Computed values

| Compound | Symmetry | System | Theory | Remark | Result |
|---|---|---|---|---|---|
| monoclinic In2GeSnO7 | Cm | - | PBEsol | - | electron effective mass 0.23 m_e |
| tetragonal CdSnO2 | P4mm | - | rev-vdW-DF2 | - | E_form -1.12 eV/atom |
| SnSSe | - | two-dimensional (2D) nanosheet | HSE03 | - | computed E_g 1.48 eV |
| IrAl2 | P4/mmm | +1% uniaxial strain along [110] | MACE-MPA-0 (machine-learned potential) | - | V/N 17.1 Å³ per atom |
| 4H-SiC | - | at 7.5 GPa | PBEsol | doubtful: the pseudopotential, basis or grid may have caused an error | lowest optical phonon frequency at Γ (imaginary shown as negative) 186.4 cm^-1 |
| rhombohedral SrPbO2 | R-3m | at 4 GPa | PBEsol | - | Hill shear modulus 56.79 GPa; aggregate Young's modulus Y (VRH) 146.8 GPa; C11 189.4 GPa; C12 72.36 GPa; C13 89.64 GPa |
| In2SeS | - | two-dimensional (2D) nanosheet | HSE06@PBE | doubtful | electron affinity 4.12 eV |
| LaRh2InBi | I4mm | - | PET-OMat-S (machine-learned potential) | - | E_form -0.44 eV/atom |